First-principles data

When a freestanding (001)-oriented ZrO2 thin film 6 cation layers thick, cut from the ferroelectric orthorhombic Pca2_1 phase (P_s along c, 1×2 surface mesh, O²⁻ added to and removed from the positive and negative faces respectively, 1 each per 53 Å² cell) is calculated with LDA on r2SCAN+rVV10 geometries (remark: not checked against measurements; it may have no barrier to the lower form; rough, as the bare film leaves this phase; only metastable), the E(film with charges on its faces) − E(bare film), per charge pair is 2.276 eV.